Simulation summary

We ran HISS on the (11-20) SrCaAg2As2 surface [P-3m1, No. 164] (4.5 Å film) (remark: doubtful: it includes the strain energy of another functional's geometry) and found that its γ_surf is 0.76 J/m2.